compound	symmetry	system	method	remark	result
cubic CoNiZnGe	#216	(110) slab, 8.1-Å-thick slab	PBEsol+DMFT	-	maximum dynamically screened moment of a d shell in the paramagnetic state 0.381 μB; max. d-shell μ$_{inst}$ 1.442 μB; quasiparticle mass renormalisation 1.563
rhombohedral LiLa$_{2}$FeO$_{6}$	#148	substitutional lutetium impurity at the lanthanum site (Lu$_{\mathrm{La}}$), doped with 12.5% lutetium	PBEsol+DMFT	not the ground state	maximum dynamically screened moment of a d shell in the paramagnetic state 2.835 μB; max. d-shell μ$_{inst}$ 3.102 μB
cubic perovskite BaNbO$_{3}$	#221	substitutional cesium impurity at the barium site (Cs$_{\mathrm{Ba}}$), substituted fraction x = 1/8	PBEsol+DMFT	-	maximum dynamically screened moment of a d shell in the paramagnetic state 0.133 μB; max. d-shell μ$_{inst}$ 1.469 μB
rhombohedral MnSnIn$_{4}$S$_{8}$	#160	neutral sulfur vacancy defect (Vac$_{\mathrm{S}}$) (next to 4 In), supercell of 28 atoms	PBEsol+DMFT	not the ground state	maximum dynamically screened moment of a d shell in the paramagnetic state 1.574 μB; max. d-shell μ$_{inst}$ 2.267 μB
AlB2-type MnB2	P6/mmm	Be substituting for Mn, 1 in 8	PBEsol+DMFT	-	maximum dynamically screened moment of a d shell in the paramagnetic state 2.180 μB; max. d-shell μ$_{inst}$ 2.753 μB
NbWGeSi3	P4mm	neutral W vacancy, 24-atom cell	PBEsol+DMFT	-	maximum dynamically screened moment of a d shell in the paramagnetic state 0.068 μB; max. d-shell μ$_{inst}$ 1.719 μB
MnP-type nickel monosilicide	#62	-	PBEsol+DMFT	-	maximum dynamically screened moment of a d shell in the paramagnetic state 0.000 μB; max. d-shell μ$_{inst}$ 0.974 μB; quasiparticle mass renormalisation 1.104
rhombohedral Cr$_{4}$GeSe$_{8}$	#166	substitutional manganese impurity at the chromium site (Mn$_{\mathrm{Cr}}$) (site 2 of 2), substituted fraction x = 1/8	PBEsol+DMFT	-	maximum dynamically screened moment of a d shell in the paramagnetic state 3.352 μB; max. d-shell μ$_{inst}$ 3.570 μB